We ran r2SCAN+rVV10 shifted to the HSE06 gap on C₅H₆N₁₀O (No. 2) and found that its n(0) is 1.85, its ion-clamped dielectric constant is 3.44, its real refractive index (589 nm) is 1.92, its zero-frequency electronic birefringence Δn(0) is 0.560, its optical birefringence at 589 nm is 0.640 and its Abbe value is 15. When NiPt(CN)₆ (No. 225) is calculated with r2SCAN shifted to the HSE06 gap, the n(0) is 1.58, the ion-clamped dielectric constant is 2.48, the real refractive index (589 nm) is 1.59, the Abbe value is 49, the photon energy hν at the 1 per micron onset of direct absorption is 6.13 eV and the calculated onset–gap separation (E_onset − E_gap) is 0.02 eV. When CsTlHgCl₆ (No. 149) is calculated with r2SCAN+rVV10 shifted to the HSE06 gap, the n(0) is 1.78, the ion-clamped dielectric constant is 3.16, the real refractive index (589 nm) is 1.82, the zero-frequency electronic birefringence Δn(0) is 0.008, the optical birefringence at 589 nm is 0.012 and the Abbe value is 22. We ran r2SCAN+U shifted to the HSE06 gap on Zr₉VO₂₀ (No. 1) and found that its n(0) is 2.10, its ion-clamped dielectric constant is 4.42, its real refractive index (589 nm) is 2.14, its zero-frequency electronic birefringence Δn(0) is 0.107, its optical birefringence at 589 nm is 0.115 and its Abbe value is 39. We ran r2SCAN shifted to the HSE06 gap on Li₂Pd(SO₄)₂ (No. 2) and found that its n(0) is 1.75, its ion-clamped dielectric constant is 3.05, its real refractive index (589 nm) is 1.78, its zero-frequency electronic birefringence Δn(0) is 0.205, its optical birefringence at 589 nm is 0.243 and its Abbe value is 30. We ran r2SCAN+rVV10 shifted to the HSE06 gap on Rb₂LaNdS₄ (No. 10) and found that its n(0) is 2.14, its ion-clamped dielectric constant is 4.59, its real refractive index (589 nm) is 2.25, its zero-frequency electronic birefringence Δn(0) is 0.105, its optical birefringence at 589 nm is 0.132 and its Abbe value is 14. We ran r2SCAN+rVV10 shifted to the HSE06 gap on Cs₂CoPd₂S₄ (No. 69) and found that its n(0) is 2.46, its ion-clamped dielectric constant is 6.05, its real refractive index (589 nm) is 2.79, its zero-frequency electronic birefringence Δn(0) is 0.215, its optical birefringence at 589 nm is 0.301 and its photon energy hν at the 1 per micron onset of direct absorption is 2.32 eV. We ran r2SCAN+rVV10 shifted to the HSE06 gap on RbTl₅Cl₆ (No. 12) and found that its n(0) is 1.99, its ion-clamped dielectric constant is 3.97, its real refractive index (589 nm) is 2.07, its zero-frequency electronic birefringence Δn(0) is 0.001, its optical birefringence at 589 nm is 0.001 and its Abbe value is 18. We ran r2SCAN shifted to the HSE06 gap on MgScGaS₄ (No. 74) and found that its n(0) is 2.47, its ion-clamped dielectric constant is 6.09, its real refractive index (589 nm) is 2.61, its zero-frequency electronic birefringence Δn(0) is 0.018, its optical birefringence at 589 nm is 0.082 and its photon energy hν at the 1 per micron onset of direct absorption is 1.59 eV. We ran r2SCAN shifted to the HSE06 gap + spin-orbit coupling on Bi₂O₂S (No. 164) and found that its n(0) is 3.18, its ion-clamped dielectric constant is 10.1, its real refractive index (589 nm) is 3.80, its zero-frequency electronic birefringence Δn(0) is 0.048, its optical birefringence at 589 nm is 0.014 and its photon energy hν at the 1 per micron onset of direct absorption is 2.12 eV. When CsAcO₂ (No. 194) is calculated with r2SCAN shifted to the HSE06 gap, the n(0) is 1.90, the ion-clamped dielectric constant is 3.60, the real refractive index (589 nm) is 1.93, the zero-frequency electronic birefringence Δn(0) is 0.040, the optical birefringence at 589 nm is 0.043 and the Abbe value is 34. We ran r2SCAN shifted to the HSE06 gap on NaPb2ScO6 (R3) and found that its n(0) is 2.29, its ion-clamped dielectric constant is 5.27, its real refractive index (589 nm) is 2.60, its zero-frequency electronic birefringence Δn(0) is 0.064, its optical birefringence at 589 nm is 0.116 and its photon energy hν at the 1 per micron onset of direct absorption is 2.08 eV. We ran r2SCAN shifted to the HSE06 gap on SnGeSiO₆ (No. 149) and found that its n(0) is 1.88, its ion-clamped dielectric constant is 3.55, its real refractive index (589 nm) is 1.91, its zero-frequency electronic birefringence Δn(0) is 0.030, its optical birefringence at 589 nm is 0.028 and its Abbe value is 51. We ran r2SCAN+rVV10 shifted to the HSE06 gap on Na₂ScSbSe₄ (No. 10) and found that its n(0) is 2.98, its ion-clamped dielectric constant is 8.88, its real refractive index (589 nm) is 3.73, its zero-frequency electronic birefringence Δn(0) is 0.480, its optical birefringence at 589 nm is 1.243 and its photon energy hν at the 1 per micron onset of direct absorption is 2.03 eV. When Ca₂MgO₃ (No. 164) is calculated with r2SCAN shifted to the HSE06 gap, the n(0) is 1.82, the ion-clamped dielectric constant is 3.30, the real refractive index (589 nm) is 1.84, the zero-frequency electronic birefringence Δn(0) is 0.003, the optical birefringence at 589 nm is 0.004 and the Abbe value is 44. We ran r2SCAN+U+rVV10 shifted to the HSE06 gap on V3OF11 (P21) and found that its n(0) is 1.76, its ion-clamped dielectric constant is 3.10, its real refractive index (589 nm) is 1.80, its zero-frequency electronic birefringence Δn(0) is 0.138, its optical birefringence at 589 nm is 0.142 and its Abbe value is 25.